DFT results

CeYH2Cl4 (P-6m2) | r2SCAN+rVV10 | heat of formation: -2.08 eV atom⁻¹
Ti3Mn3GeSi2 (P-62m) | DFT-r2SCAN | heat of formation: -0.62 eV atom⁻¹
YMnGeO5 (P-1) | r2SCAN+U | heat of formation: -2.64 eV atom⁻¹
KBN2H6 (P2_1) | r2SCAN+rVV10 | heat of formation: -0.31 eV atom⁻¹